r²SCAN run on ordered Sn0.5Ge0.5N (#46), -0.75% biaxial strain parallel to (001) finished: longest distance from Ge to its first shell of neighbours = 1.900 Å, strain normal to the (001) plane = 0.309 %
SevenNet-l3i5+D3(BJ) (machine-learned potential) run on rhombohedral perovskite AlLaO3 finished: formation energy = -3.43 eV per atom [experiment: formation enthalpy -1801.6 kJ/mol, or -3.7345 eV/atom (perovskite, 298 K)]
PBE+D3(BJ) run on SbGaSe2Te (Pm), +4.5% uniaxial strain along [100] finished: density of states within about 0.2 eV of the Fermi level = 0.288 states/eV per atom, energy relative to the unstrained cell = 6.709 meV/atom, uniaxial stress, positive in tension = 1.821 GPa
PBEsol run on Sn3ZrC4 (#215), under uniaxial strain of +1.5% in the [001] direction, other dimensions fixed finished: mean distance to the nearest neighbour = 2.192 Å, shortest distance from C to its first shell of neighbours = 2.188 Å, longest distance from C to its first shell of neighbours = 2.201 Å
MEAM (force field) run on Fe5Mn (#10), -1% biaxial strain parallel to (010) finished: volume = 11.7 Å³ per atom
rev-vdW-DF2 run on InB3N4 (Pmm2) finished: volume = 11.4 Å³ per atom
r²SCAN run on ZnCdK2P2 (#187) finished: lowest optical phonon at the zone centre (negative if imaginary) = 54.19 cm⁻¹
MACE-MPA-0 (machine-learned potential) run on Pt2Fe2HfMg (#44), -1% biaxial strain parallel to (001) finished: volume = 15.5 Å³ per atom
PBEsol+D3(BJ) run on InPS4 (#82), under 3 GPa finished: hole mass (harmonic mean over directions) = 0.753 m_e
MACE-MPA-0 (machine-learned potential) run on Ge2Bi2Te5 (#8) finished: volume = 33.7 Å³ per atom
PBE run on Ga2InBiO6 (#164) finished: hole mass (harmonic mean over directions) = 2.082 m_e
LDA run on YGe2 (#191) finished: density = 6.363 g/cm³, mean distance to the nearest neighbour = 2.700 Å, lattice constant a = 4.305 Å, lattice constant c = 3.808 Å, mean distance from the Y site to its 12 nearest neighbours = 3.131 Å [experiment: a = 3.935, c = 4.139 Å (AlB2 type)]
LDA run on SnHfSi2O8 (#119) finished: hole mass (harmonic mean over directions) = 2.336 m_e
TPSS run on IrTiO4 (#65) finished: calculated band gap = 0.00 eV
PBE run on Si2N2O (#36), -1% uniaxial strain parallel to [001] finished: lowest optical phonon at the zone centre (negative if imaginary) = 181.2 cm⁻¹, mean electronic relative permittivity = 3.365, long-wavelength refractive index (mean over directions) = 1.834 [experiment: unstrained Si2N2O (sinoite, Cmc21): refractive index 1.855 (at 589 nm, middle principal value)]
PBE run on TaAlPb2O6 (#123) finished: calculated band gap = 1.35 eV